Within r2SCAN+rVV10, Sn2WO4 (P42/mcm) is found to have an energy of formation of -1.58 eV per atom. orthorhombic As5 Ru1 Si2 Sn1 (#64) was studied in r2SCAN+rVV10, where its energy of formation equals -0.15 eV per atom. Within r2SCAN, Mn5AgGe4 (Amm2) is found to have an energy of formation of -0.09 eV per atom. GaTi2SiN5 (P21/c) was studied in r2SCAN, where its energy of formation equals -1.30 eV per atom.